DFT results

crystal & space group & system & method & remark & specific surface energy [J/m2] \\
\hline
Ba2 Mo1 O5 & P4mm & (101) slab & DFT-r2SCAN & - & 0.45 \\
B2 C1 N1 & Pmma & (012) slab & DFT-r2SCAN & - & 2.23 \\
Tl5SrTiNbSe8 & P21 & (100) surface & r²SCAN+rVV10 & - & 0.22 \\
Ag1 Li2 & P6/mmm & (11$\bar{2}$1) slab & DFT-PBEsol & - & 0.68 \\
palladium aluminate & I$\bar{4}$2d & (411) slab & DFT-r2SCAN & may be polar & 1.46 \\
gadolinium pyrosilicate & P2$_{1}$/c & (010) slab & DFT-r2SCAN & - & 0.90 \\
Au6 Hf1 Sc2 & I4/mmm & (110) slab & DFT-PBEsol & - & 1.34 \\
La2Be2O5 & C2/c & (11-1) surface & DFT-r2SCAN & - & 1.17 \\
nickel stannate & R$\bar{3}$ & (10$\bar{1}$4) slab & r²SCAN+U & - & 1.26 \\
Cs1 S3 Sn2 Tl1 & C2 & (31$\bar{1}$) slab & r²SCAN+rVV10 & - & 0.31 \\
Hg3 Ir1 O6 & R$\bar{3}$ & (11$\bar{2}$0) slab & DFT-r2SCAN & - & 0.40 \\
Al1 Gd2 O7 Sb1 & Imma & (100) slab & DFT-r2SCAN & - & 1.27 \\
Ir1 Rh3 Sc4 & I4/mmm & (314) slab & DFT-r2SCAN & - & 2.04 \\
N12 Nb1 Y5 Zr6 & P4/mmm & (112) slab & DFT-PBEsol & - & 1.41 \\
Bi2 Hg5 & R$\bar{3}$m & (11$\bar{2}$6) slab & r²SCAN+D4 & perhaps lowered by a distortion & 0.32 \\
Hf1 O1 Zr2 & Pnna & (112) slab & DFT-r2SCAN & - & 1.99 \\
Hg2 Se6 Ta3 & R3m & (0001) slab & r²SCAN+rVV10 & - & 0.20 \\
Tl3AsS3 & R3m & (31-42) surface & r²SCAN+rVV10 & - & 0.35 \\
Be1 Ge1 N2 & Pna2$_{1}$ & (010) slab & r²SCAN+rVV10 & - & 2.37 \\
Bi4 Hf3 Lu1 Ni1 Rh3 & R3m & (01$\bar{1}$2) slab, NSP calculation & r²SCAN+rVV10 & may be polar & 1.65 \\
ordered SnAs$_{1.5}$P$_{0.5}$ & Cm & (110) slab & DFT-r2SCAN & - & 0.48 \\
Cs1 K1 Sb1 & R$\bar{3}$m & (10$\bar{1}$4) slab & r²SCAN+rVV10 & - & 0.34 \\
CdSeS & P213 & (302) surface & r²SCAN+rVV10 & - & 0.57 \\
Cs5SiBiAs2 & Pnma & (001) surface & DFT-r2SCAN & - & 0.18 \\